DFT results

[HSE06+BSE] Ba2CN2Br2 (C2/m): binding energy of the lowest direct exciton = 1.147 eV, refractive index at 589 nm with excitons = 1.996
[PET-OMAD-S (machine-learned potential)] In3HfSc2 (No. 123): volume = 21 Å³ per atom